When Sr3PBr3 [Pm-3m] is calculated with DD-r2SCANH, the theoretical bandgap is 2.96 eV.